First-principles data

nickel disilicide (Fm-3m), W diffusing by the vacancy mechanism, substitutional on the Ni site, paired with V_Ni by PBEsol on r²SCAN geometries (remark: not checked against measurements) → solute–vacancy binding enthalpy at 0 K (positive when the pair is bound) 0.17 eV